First-principles data

At the DFT (r2SCAN) level, K7Bi9O24 (space group #6) (without spin polarization) shows a crystal density of 7.10 g cm⁻³, an energy of cohesion of 3.63 eV atom⁻¹ and a DOS at the Fermi level of 0.059 per eV per atom.

At the r2SCAN+rVV10 level, Au4TiTe4 (space group #215) shows a crystal density of 9.07 g cm⁻³, a signed distance to the hull of all other phases (positive above) of 131 meV per atom and an energy of cohesion of 3.53 eV atom⁻¹.

At the r2SCAN+rVV10 level, K2ZnH4 (space group #70) shows a crystal density of 2.04 g cm⁻³, a signed distance to the hull of all other phases (positive above) of 56 meV per atom and an energy of cohesion of 2.12 eV atom⁻¹.

At the DFT (r2SCAN) level, KScCu2Sn2 (space group #166) shows a crystal density of 4.92 g cm⁻³, a signed distance to the hull of all other phases (positive above) of 115 meV per atom, an energy of cohesion of 3.51 eV atom⁻¹ and a DOS at the Fermi level of 0.45 per eV per atom.

According to r2SCAN+rVV10, Li2TiMoO6 (space group #34) has a crystal density of 4.13 g cm⁻³, a signed distance to the hull of all other phases (positive above) of 73 meV per atom and an energy of cohesion of 5.70 eV atom⁻¹.

At the r2SCAN+rVV10 level, Ag3PaTe4 (space group #215) shows a crystal density of 6.45 g cm⁻³, a signed distance to the hull of all other phases (positive above) of 192 meV per atom and an energy of cohesion of 3.59 eV atom⁻¹.

According to DFT (r2SCAN), Ac2SbO2 (space group Cmce) has a crystal density of 7.78 g cm⁻³, a signed distance to the hull of all other phases (positive above) of -54 meV per atom and an energy of cohesion of 5.98 eV atom⁻¹.

At the r2SCAN+rVV10 level, AgNbSe3 (space group #63) shows a crystal density of 6.90 g cm⁻³, a signed distance to the hull of all other phases (positive above) of 10 meV per atom, an energy of cohesion of 4.26 eV atom⁻¹ and a DOS at the Fermi level of 0.06 per eV per atom.

At the DFT (r2SCAN) level, CeRh6Si4 (space group #187) shows a crystal density of 9.05 g cm⁻³, a signed distance to the hull of all other phases (positive above) of -44 meV per atom, an energy of cohesion of 6.06 eV atom⁻¹ and a DOS at the Fermi level of 0.37 per eV per atom.

At the r2SCAN+rVV10 level, SrSnF4 (space group #129) shows a crystal density of 5.10 g cm⁻³, a signed distance to the hull of all other phases (positive above) of 15 meV per atom and an energy of cohesion of 4.85 eV atom⁻¹.

According to DFT (r2SCAN), TiNbN2 (space group #166) has a crystal density of 6.94 g cm⁻³, a signed distance to the hull of all other phases (positive above) of 99 meV per atom, an energy of cohesion of 6.71 eV atom⁻¹ and a DOS at the Fermi level of 0.41 per eV per atom.

According to DFT (r2SCAN), Pa9Sc (space group #129) has a crystal density of 14.36 g cm⁻³, an energy of cohesion of 6.10 eV atom⁻¹ and a DOS at the Fermi level of 2.149 per eV per atom.

At the DFT (r2SCAN) level, ZrCuSiAs (space group P4/nmm) shows a crystal density of 6.62 g cm⁻³, a signed distance to the hull of all other phases (positive above) of 14 meV per atom, an energy of cohesion of 4.96 eV atom⁻¹ and a DOS at the Fermi level of 0.15 per eV per atom.

At the DFT (r2SCAN) level, Ni2RhPt2 (space group #83) shows a crystal density of 15.19 g cm⁻³, a signed distance to the hull of all other phases (positive above) of 33 meV per atom, an energy of cohesion of 5.29 eV atom⁻¹ and a DOS at the Fermi level of 0.99 per eV per atom.

According to r2SCAN+U, Na3MoO4I (space group P4/nmm) has a crystal density of 3.54 g cm⁻³ and a signed distance to the hull of all other phases (positive above) of 83 meV per atom.

At the DFT (r2SCAN) level, AcPtSi (space group #109) shows a crystal density of 10.47 g cm⁻³, a signed distance to the hull of all other phases (positive above) of -60 meV per atom, an energy of cohesion of 5.80 eV atom⁻¹ and a DOS at the Fermi level of 0.61 per eV per atom.

At the DFT (r2SCAN) level, SmPdCd (space group P-62m) shows a crystal density of 9.16 g cm⁻³, a signed distance to the hull of all other phases (positive above) of -11 meV per atom and a DOS at the Fermi level of 0.66 per eV per atom.

According to DFT (PBE), La2ScMg (space group #225) has a crystal density of 4.65 g cm⁻³, a signed distance to the hull of all other phases (positive above) of 62 meV per atom, an energy of cohesion of 3.52 eV atom⁻¹ and a DOS at the Fermi level of 1.20 per eV per atom.

At the hybrid DFT (HSE06) level, PrOS (space group #64) shows a crystal density of 5.53 g cm⁻³ and a signed distance to the hull of all other phases (positive above) of 13 meV per atom.

At the DFT (r2SCAN) level, Na2SiTeO6 (space group #2) shows a crystal density of 4.34 g cm⁻³.

At the r2SCAN+rVV10 level, BiScGeTe4 (space group Cm) shows a crystal density of 6.19 g cm⁻³, a signed distance to the hull of all other phases (positive above) of 34 meV per atom and an energy of cohesion of 3.56 eV atom⁻¹.

According to DFT (r2SCAN), Sr3AlP3 (space group #64) has a crystal density of 3.39 g cm⁻³, a signed distance to the hull of all other phases (positive above) of -42 meV per atom and an energy of cohesion of 3.99 eV atom⁻¹.

At the DFT (r2SCAN) level, tetrataenite (FeNi) shows a crystal density of 8.52 g cm⁻³, a signed distance to the hull of all other phases (positive above) of -8 meV per atom, an energy of cohesion of 4.76 eV atom⁻¹ and a DOS at the Fermi level of 0.61 per eV per atom. In the lab, FeNi (tetrataenite, P4/mmm) shows a density of 8.275 g/cm³ (calculated from cell).

According to DFT (r2SCAN), ScNiP (space group #194) has a crystal density of 5.06 g cm⁻³, a signed distance to the hull of all other phases (positive above) of 31 meV per atom, an energy of cohesion of 5.27 eV atom⁻¹ and a DOS at the Fermi level of 0.47 per eV per atom.

At the r2SCAN+rVV10 level, Sn2OIF (space group #67) shows a crystal density of 6.09 g cm⁻³, a signed distance to the hull of all other phases (positive above) of 39 meV per atom and an energy of cohesion of 3.87 eV atom⁻¹.

At the DFT (r2SCAN) level, CsInMo2O8 (space group #164) shows a crystal density of 3.88 g cm⁻³, a signed distance to the hull of all other phases (positive above) of -22 meV per atom and an energy of cohesion of 5.24 eV atom⁻¹.

According to DFT (PBE), ThSi (space group #63) has a crystal density of 8.87 g cm⁻³, a signed distance to the hull of all other phases (positive above) of 14 meV per atom, an energy of cohesion of 6.10 eV atom⁻¹ and a DOS at the Fermi level of 0.68 per eV per atom. In experiments on ThSi (B27, Pnma), the density is 9.03 g/cm³ (calculated from lattice constants, X-ray).

At the DFT (r2SCAN) level, TiNiCu (space group I4mm) shows a crystal density of 7.46 g cm⁻³, a signed distance to the hull of all other phases (positive above) of -23 meV per atom, an energy of cohesion of 4.72 eV atom⁻¹ and a DOS at the Fermi level of 0.43 per eV per atom.

According to r2SCAN+rVV10, TiPtIn (space group #216) has a crystal density of 9.95 g cm⁻³, a signed distance to the hull of all other phases (positive above) of 94 meV per atom, an energy of cohesion of 5.21 eV atom⁻¹ and a DOS at the Fermi level of 1.09 per eV per atom.

At the DFT (r2SCAN) level, BaLa2PdO5 (space group #127) shows a crystal density of 7.09 g cm⁻³, a signed distance to the hull of all other phases (positive above) of -27 meV per atom and an energy of cohesion of 6.03 eV atom⁻¹.

At the DFT (r2SCAN) level, Nb3WC4 (space group #221) shows a crystal density of 9.63 g cm⁻³, a signed distance to the hull of all other phases (positive above) of 120 meV per atom, an energy of cohesion of 7.62 eV atom⁻¹ and a DOS at the Fermi level of 0.38 per eV per atom.

According to DFT (r2SCAN), Ba3In2O5Cl2 (space group #139) has a crystal density of 5.79 g cm⁻³, a signed distance to the hull of all other phases (positive above) of -4 meV per atom and an energy of cohesion of 4.83 eV atom⁻¹.